Computed values

Compound; Space group; Case; Theory; Remark; Nearest-neighbour Sn–Zn distance, charge state +1 [Å]; off-center distance of the Sn dopant, charge state +1 [Å]; Nearest-neighbour Sn–Zn distance, charge state 0 [Å]; off-center distance of the Sn dopant, charge state 0 [Å]; Nearest-neighbour Sn–Zn distance, charge state -1 [Å]; off-center distance of the Sn dopant, charge state -1 [Å]
MgZnSe2; #115; Se-site Sn (Sn_{Se}), alloy with an ordered atomic arrangement; DD-RSH-CAM; this charge state isn't settled; 2.62; 0.60; 2.58; 0.35; 2.54; 0.12